First-principles data

Compound & Symmetry & Functional & Result \\
\hline
Ga3YN4 & Cm & DFT (PBE) & calculated density 5.497 g/cm³; average distance from each atom to its closest neighbor 2.001 Å; lattice constant a 12.30 Å; b 3.369 Å; c-axis length 5.848 Å; lattice parameter β (conventional cell) 118.0 ° \\
tetragonal GaAlP$_{2}$ & P$\bar{4}$m2, no. 115 & DFT-LDA & V/N 19.9 Å³/atom \\